DFT results

Within r2SCAN meta-GGA, Ba2TeO5 (space group C2) is found to have an E_form of -2.2 eV/atom.
Ga2 Mg3 Rh1 Y3 (space group P-62m, #189) was studied in r2SCAN meta-GGA, where its dip position in the reflection spectrum equals 430 nm and its R_min at the reflectivity dip equals 39 %.
Ge2 Mn1 Na2 S6 (space group Cc, #9) was studied in r2SCAN meta-GGA, where its DOS effective mass md* of the conduction band equals 2.0 mₑ, its Nc at 300 K equals 7.1e+19 cm⁻³, its ΔE to next CB (same spin) equals 0.00 eV, its hole effective mass equals 6.4 mₑ, its hole DOS effective mass equals 5.3 mₑ and its VB effective density of states at 300 K equals 3e+20 cm⁻³.
C6H18O8P2Zn (space group C2/c, #15) was studied in r2SCAN+rVV10 shifted to the HSE06 gap, where its direct absorption onset at α = 1 μm⁻¹ equals 7.25 eV, its calculated onset–gap separation (E_onset − E_gap) equals 0.05 eV, its direct absorption onset at α = 10 μm⁻¹ equals 8.06 eV, its direct-transition absorption coefficient α(589 nm) equals 0.00 per μm and its limiting efficiency of a 0.5-micrometre-thick solar cell based on the direct absorption spectrum equals 0.0 %.
Within r2SCAN meta-GGA, the 193Ir Mössbauer resonance in Ir1 Ni3 Si4 Y2 (space group P-4m2, #115) is found to have an Ir IS vs. Ir metal of 0.46 mm/s.
Within r2SCAN meta-GGA, F3 La1 (space group Pnma, #62) is found to have a mean net atomic charge of La from Bader analysis of 2.41 e and a mean net atomic charge of F from Bader analysis of -0.80 e.
Within r2SCAN+U, Np1 O6 Os1 Pb1 (space group P-31c, #163) is found to have an atomic volume of 15 Å3/atom.
O4 Po1 Sr2 (space group Pbam, #55) was studied in r2SCAN shifted to the HSE06 gap, where its long-wavelength refractive index equals 2.16, its ε_inf equals 4.67, its real part of the complex refractive index at 589 nm equals 2.25, its birefringence in the long-wavelength limit equals 0.105, its birefringence (λ = 589 nm) equals 0.116 and its direct absorption onset at α = 1 μm⁻¹ equals 2.89 eV.
Within r2SCAN+rVV10, K1 Ni1 Te3 U1 (space group Cmcm, #63) is found to have a maximum local spin magnetic moment μ_spin within a sphere of 2.19 μ_B and a min E(other magnetic orders) − min E(altermagnetic orders) of -36 meV per magnetic atom.
calcium zincate (CaZn2(OH)6·2H2O) was studied in r2SCAN meta-GGA, where its pressure coefficient of the band gap dE_g/dP equals 59.7 meV/GPa, its calculated V(dE_g/dV) equals -2.00 eV, its calculated volume deformation potential of the minimum direct band gap equals -2.00 eV and its bulk modulus B equals 33.5 GPa.
Within r2SCAN+rVV10, Ra4TeI5 (space group Immm) is found to have a ρλ product along the least favorable axis of 488 ×10⁻¹⁶ Ω m².
Ca2 In1 Rh2 (space group C2/c, #15) was studied in r2SCAN meta-GGA, where its C44 equals 28.4 GPa, its C55 equals 30.5 GPa, its C66 equals 31.8 GPa, its C15 equals -22.3 GPa, its C25 equals -2.2 GPa and its C35 equals -3.4 GPa.